{"formula": "cubic TiAl3", "case": "uniaxial [110] strain of +0.5%", "xc": "DFT-PBEsol", "density of states within about 0.2 eV of the Fermi level [states/eV per atom]": 0.594, "mean Fermi velocity [10⁵ m/s]": 5.189, "energy relative to the unstrained cell [meV/atom]": 0.173, "uniaxial stress, positive in tension [GPa]": 0.941}
{"formula": "Be2ZnSe3", "sg": "Cc", "case": "+3.6% biaxial strain in the (001) plane", "xc": "DFT-PBEsol", "energy relative to the unstrained cell [meV/atom]": 23.41, "mean in-plane stress, positive in tension [GPa]": 5.293}
{"formula": "Sr3CaS4", "sg": "Pm-3m", "xc": "DFT-HSE06", "highest zone-centre vibration of the computed cell [cm⁻¹]": 232.6}
{"formula": "ScInTe2", "sg": "P63/mmc", "xc": "MACE-MPA-0 (machine-learned potential)", "energy of formation [eV per atom]": -0.88}
{"formula": "SrPbF6", "sg": "R-3", "xc": "SevenNet-l3i5 (machine-learned potential)", "shear modulus (Hill average) [GPa]": 10.86, "Young's modulus (Hill average) [GPa]": 25.09, "elastic constant C11 [GPa]": 22.34, "elastic constant C12 [GPa]": -1.46, "elastic constant C13 [GPa]": 13.37, "elastic constant C33 [GPa]": 33.77}
{"formula": "AlLa", "sg": "Pm-3m", "xc": "DFT-r2SCAN", "volume [Å³ per atom]": 27.6}
{"formula": "Li5H4F", "sg": "C2/m", "xc": "DFT-HSE06", "lattice constant a [Å]": 9.397, "lattice constant b [Å]": 2.827, "lattice constant c [Å]": 6.939, "density [g/cm³]": 1.196, "mean distance to the nearest neighbour [Å]": 1.986, "β of the conventional cell [°]": 119.5}
{"formula": "Sr2Ni2In3Sn3", "sg": "C2", "xc": "DFT-HSE06", "volume [Å³ per atom]": 24.4}
{"formula": "ZrNbN2", "sg": "P4/mmm", "xc": "HSE12s", "density of states within about 0.4 eV of the Fermi level [states/eV per atom]": 0.396}
{"formula": "NiPtAl2", "sg": "P4/mmm", "case": "uniaxial [001] strain of -1.6%", "xc": "DFT-PBEsol", "remark": "without LO-TO splitting", "top optical phonon [cm⁻¹]": 343}
{"formula": "CdGeO3", "sg": "R-3c", "xc": "WC", "theoretical band gap [eV]": 0.77}
{"formula": "VNi2Zn", "sg": "P4/mmm", "xc": "DFT-PBEsol", "resistivity at 300 K [μΩ cm]": 12.1}